Calculated properties

[r²SCAN] Ta4Nb2C3 (P31m), neutral V_{Ta} defect (site 1 of 2), 27-atom supercell: average displacement of first-nearest-neighbor atoms away from the defect site = 0.072 angstrom, max. displacement of host atoms = 0.072 angstrom
[r²SCAN] BaCaZn(010) slab (C2/m), 8.9-Å-thick slab: mean nearest-neighbour (NN) spacing = 3.021 angstrom, z_max − z_min of the slab's atomic positions = 7.256 angstrom, shortest interatomic distance = 2.459 angstrom
[r²SCAN] MgTiN2(11-20) slab (R-3m), 4.5-Å-thick slab: specific surface energy = 3.07 J m-2
[rMS-RPBEl] Fe2Pd9Bi (P4/mmm): DOS within ~0.4 eV of EF = 0.763 states/eV per atom, DOS spin polarization near EF = -38.30 %, highest spin moment of any atom = 3.520 Bohr magnetons
[PET-OMAD-S (machine-learned potential)] Ir3Zn2 (R-3m): elastic stiffness constant C44 = 79.35 GPa, Poisson's ratio νH in the Hill approximation = 0.308, longitudinal wave speed cL in a polycrystal = 4.807 km/s, isotropic aggregate VS = 2.533 km/s, Debye temperature ΘD from the average sound velocity = 352.0 K
[TM] ZrTeSe4 (C2/m), 2D slab, 1L: E_vac − E_CBM = 4.61 eV
[PET-OMat-S (machine-learned potential)] Co3Ni (P63/mmc), neutral H interstitial, 24-atom cell, Co-rich: defect formation enthalpy ΔHf = 0.10 eV
[AM05] Cd3Hg2Te5 (Cm), As substituting for Te (site 2 of 5), 1 in 15 (remark: doubtful: it includes the strain energy of another functional's geometry): substitutional energy = 1.09 eV